Within HSE06, tetragonal Ti2WGe2(100) surface in P4/mbm, tetragonal (13.2-Å-thick slab) is found to have a calculated band gap of 0.00 eV. MnIr3Al2 in P-3m1 was studied in HSE06, where its calculated band gap equals 0.00 eV. rhombohedral Pb4SnSeTe4 in R-3m, rhombohedral was studied in PBEsol, where its calculated band gap equals 0.33 eV. The (100) surface of MgMo2Si2 in P4/mbm (13.2 Å film) was studied in HSEsol, where its calculated band gap equals 0.00 eV.